Computed values

formula; functional; result
gas-phase abstraction Ti(N(CH3)2)3Cp + H → Ti(CH3NCH2)(N(CH3)2)2Cp + H2; ωB97X-D3(BJ); "ΔS‡ (298 K, 1 bar, doublet path, vs. separated reactants) -102.8 J/(mol K); vibrational zero-point component of Δ‡H on the doublet PES referenced to the separated reactants -3.7 kJ mol⁻¹"
silylation channel of the gas-phase MoO₂F₂ + SiH₂Cl₂ reaction leading to MoO₂(SiHCl₂)F + HF; ωB97X-D3(BJ); "entropy change from separated reactants to the transition state on the singlet potential energy surface at 298 K and 1 bar -152.7 J/(mol K); zero-point energy correction to the activation enthalpy from separated reactants (singlet pathway) -4.2 kJ mol⁻¹"
gas-phase abstraction Al(CH3CH(CH3)O)(CH3)2 + CH3 → Al(CH3CH(CH3)O)(CH2)(CH3) + CH4; ωB97X-D3(BJ); "ΔS‡ (298 K, 1 bar, doublet path, vs. separated reactants) -144.3 J/(mol K); vibrational zero-point component of Δ‡H on the doublet PES referenced to the separated reactants -1.3 kJ mol⁻¹"
the gas-phase abstraction Sc(MeCp)3 + H → Sc(cyclo[C(CH2)CHCHCHCH])(MeCp)2 + H2; ωB97X-D3(BJ); "ΔS‡ (298 K, 1 bar, doublet path, vs. separated reactants) -107.0 J/(mol K); vibrational zero-point component of Δ‡H on the doublet PES referenced to the separated reactants -1.6 kJ mol⁻¹"